## MnAl₂ (I4₁/amd, #141)
r2SCAN results
E_form: -0.24 eV/atom

## Ti₂TaC (P2₁/m, #11), without spin polarization
r2SCAN results
E_form: -0.50 eV/atom